## orthorhombic C5 Li1 in Cmmm, No. 65
DFT-r2SCAN results
crystal density: 2.24 g/cm³
E$_{hull}$ (compound itself excluded from the hull): 17 meV per atom
cohesive energy of the solid: 6.62 eV atom⁻¹
DOS at the Fermi level: 0.16 per eV per atom

## hexagonal Ga2 Ge1 La6(10-10) in P-62m, No. 189
DFT-r2SCAN results
work function Φ: 2.76 eV

## tetragonal Hf31 O64 W1 in P-42m, No. 111
DFT-HSE06 results
calculated energy gap: 3.25 eV

## tetragonal Cs1 Sn1 Te2(104) in P4/nmm, No. 129
r²SCAN+rVV10 results
remark: perhaps lowered by a distortion
surface energy σ: 0.21 J/m^2

## ScNbN2 in P63/mmc
DFT-r2SCAN results
V/N: 10.8 Å^3/atom

## orthorhombic Cs1 Cu1 Nd2 Se4 in Cmcm, No. 63
DFT-HSE06 results
remark: 4f levels left out
calculated energy gap: 1.71 eV

## Ba7Bi8TeCl40 in P2, no spin
HSEsol results
calculated energy gap: 2.08 eV

## monoclinic K3 Ni2 O6 Ta1 in C2/m, No. 12
r²SCAN+U results
crystal density: 5.56 g/cm³
E$_{hull}$ (compound itself excluded from the hull): 93 meV per atom